DFT results

We ran DFT-r2SCAN on Sc on Ga's site next to Si on Ga's site in wurtzite GaN (P63mc) (charge +1, C1 symmetry) and found that its average Si–N bond length over 4 bonds to the defect Si is 1.775 Å and its total spin moment m$_{spin}$ is 0 Bohr magnetons.